Calculated properties

AlGaAu(1 1 0) surface [P4mm, no. 99], 10.8 Å thick film; GGA-PBEsol; E_vac − EF 4.63 eV
TiSSe [P3m1, no. 156], freestanding sheet, 1-layer; LDA (remark: doubtful); E_vac − EF 5.67 eV
WMo2C3 [P-6m2], (11-20) surface, 4.3 Å film; r²SCAN; E_vac − EF 4.34 eV
HfZrVTe6 [Cm], sheet, 2 layers; r²SCAN; E_vac − EF 5.16 eV
MnFeCl4 [C2/m], sheet, 1 layer; LDA; E_vac − EF 5.56 eV
Ni2FeMn(1 1 0) surface [Pmmm, no. 47], 8.3 Å thick film; GGA-PBE; E_vac − EF 4.61 eV
Fe3Re(0001) surface [P63/mmc, no. 194], 8.1 Å thick film; GGA-PBE; E_vac − EF 5.19 eV
SnCuAg(0 0 1) surface [I4/mmm, no. 139], 19.2 Å thick film; r²SCAN; E_vac − EF 4.43 eV
MoTiGe2Si2(1 0 0) surface [C2, no. 5], 4.2 Å thick film; vdW-DF-cx; E_vac − EF 4.51 eV
FeMnP2(0 1 0) surface [Pmn21, no. 31], 15.5 Å thick film; GGA-PBE; E_vac − EF 4.67 eV
η-Sn4Au(0 0 1) surface [Ccce, no. 68], 6.5 Å thick film; r²SCAN; E_vac − EF 4.17 eV
NiPt2(0001) surface [P-3m1, no. 164], 12.9 Å thick film; GGA-PBE; E_vac − EF 5.35 eV
WMo4C5 [Amm2], (010) surface, 14.5 Å film; GGA-PBEsol; E_vac − EF 4.31 eV
GaCo2As(1 0 0) surface [P21, no. 4], 9.3 Å thick film; GGA-PBE; E_vac − EF 4.38 eV
SnHf2S3Se3, phosphorus incorporated on the selenium sublattice (P(Se)) (site 3 of 3) in a sheet, substitution level 1/9; SCAN; E_vac − EF 6.20 eV
Sb3GaSe4Te2, chlorine incorporated on the selenium sublattice (Cl(Se)) (site 1 of 4) in a sheet, substitution level 1/8; GGA-PBE (remark: doubtful: the run may have ended in a false, metastable or unconverged electronic or spin state); E_vac − EF 4.28 eV